DFT results

Crystal, Symmetry, Functional, Shear modulus of elasticity [GPa], Young's modulus (Y) [GPa]
Ni5Ca6LiN6, P2/m, DFT-PBEsol, 53, 137